Computed values

r²SCAN+rVV10 gives isolated Ni_ad on H:Si(100)-(2×1) (one Si–H bond per dimer atom) (remark: the saddle lies beneath the surface) a d$_{min}$(adatom–Si) at the saddle point of the lowest-energy hopping path of 2.15 Å, a transition-state height above the clean surface's topmost atom, for the lowest-barrier hop of -2.17 Å and a Bader partial charge at the lowest-barrier hop's transition state of -0.82 e.